With HSE06, we obtain for BiRhS [P2₁3] a theoretical least direct gap of 1.31 eV and a theoretical band gap with spin-orbit coupling of 0.76 eV.
With r2SCAN, we obtain for Hf₂Pd₂Au [I4/mmm] a net magnetic moment of 0.00 μB per atom.
Calculations on HfTa₅Nb₆ [Immm] with the bands' velocities (r²SCAN, with PBEsol's spin-orbit correction) yield a plasma energy in r2SCAN, with any correction for spin-orbit coupling of 6.21 eV.
With r²SCAN+rVV10, we obtain for HgInAsSe [R3m] a formation energy of -0.32 eV per atom.
With HSE06, we obtain for LiSmMo₂O₈ [P2/c] a density of 5.29 g/cm³.
Calculations on Ba₃CdGa [Cmcm] with r²SCAN+rVV10 yield a bulk modulus of 17 GPa.
Calculations on pyrochlore Y₂Mn₂O₇ with Boltzmann equation in r²SCAN yield a share of the lattice thermal conductivity that is tunnelling between modes at 300 K by the Boltzmann equation in r2SCAN of 12.27 % and a mean width of the phonons, as a share of their frequency, at 300 K by the Boltzmann equation in r2SCAN of 2.61 %.
Calculations on Li8As2Te [Immm] with HSE06 yield a theoretical least direct gap of 2.00 eV and a theoretical band gap with spin-orbit coupling of 1.70 eV.
Calculations on spinel CdRh₂O₄ (temperature: 300) with PBEsol yield a lattice thermal conductivity along c at 300 K by the Boltzmann equation in PBEsol of 22.04 W/(m K).
Calculations on InAsSe(001) surface [Pnma] with r²SCAN+rVV10 yield a surface energy of 0.53 J/m².
Calculations on Al₄(P₂S₆)₃ [C2] with r²SCAN+rVV10 yield a formation energy of -0.63 eV per atom.
Calculations on Pt₃GaB [R32] with r2SCAN yield a net magnetic moment of 0.00 μB per atom.
With HSE06 with spin-orbit coupling where it matters, over all directions, we obtain for rhombohedral perovskite LaGaO₃ (carriers: electrons) a mean electron effective mass of 0.48 electron masses.
With HSEsol, we obtain for Mg₃ZnTe₄ [P4̄3m] a volume of 31.8 Å³ per atom.
With r²SCAN+rVV10, we obtain for BaNd₂S₄ [I4̄2d] a density of 5.38 g/cm³ and an energy above competing phases of 33 meV/atom. In experiments on BaNd2S4 (CaFe2O4 type, Pnma), the density is 4.83 g/cm³ (X-ray density).
Calculations on Tl₂Se₂S(021) surface [Cmc2₁] with r²SCAN+rVV10 yield a surface energy of 0.30 J/m².